Simulation summary

Within r2SCAN, MnCo$_4$Al$_3$ in R$\bar{3}$m, #166 is found to have a V/N of 11.4 Å3/atom.
Within r2SCAN+D3(BJ)-ATM, Zr$_4$AgZn in P4/mmm, #123 is found to have a V/N of 20.6 Å3/atom.
SrSnS$_2$ in Pmn2$_1$, #31 was studied in WC, where its V/N equals 25.7 Å3/atom.
Within MACE-MPA-0 (machine-learned potential), La$_4$NP$_2$Sb in Cmcm, #63 is found to have a V/N of 28.3 Å3/atom.